- PtAuSn8 (010) (C222, No. 21), 11.8 Å slab: r2SCAN workfunction 4.19 eV
- ZrTaC2 (R-3m, No. 166), Hf on the Ta site, 1 out of 7: PBEsol cell length a 3.220 Å, c 15.85 Å, mean distance between the dopant and its 6 nearest neighbours 2.274 Å, relative change in volume per atom 0.791 %
- MgO (001), 4.2 Å slab: r2SCAN (remark: doubtful: it includes the strain energy of another functional's geometry) surface energy σ 1.16 J m-2; vs expt.: surface energy 1.2 J/m² ((001) face, extrapolated to 0 K, cleavage or contact angle)
- Ta2TiC3 (10-10) (P-3m1, No. 164), 5.4 Å slab: PBEsol workfunction 4.49 eV
- NaLiAl2Se4 (C2221), (110) surface, 13.2 Å film: PBEsol+D3 calculated lowest direct band-gap energy E_dir 2.472 eV
- YTeCl (P63mc, No. 186): PBEsol average volume per atom 30.3 Å³ per atom
- CuAlSi2O6 (C2/c, No. 15), Ge on the Al site, 1 out of 4: AM05 total spin magnetic moment of the cell 1 μ_B, maximum spin magnetic moment on a single atom 0.383 μ_B
- Si5C3Ge2 (Imm2, No. 44): optB88-vdW average DOS within approximately ±0.4 eV of the Fermi level 0.149 states/eV per atom